crystal & space group & case & theory & volume [Å³/atom] \\
\hline
NbPdSi & Pnma & (001) biaxial strain, ε = +2% & r2SCAN & 15.4 \\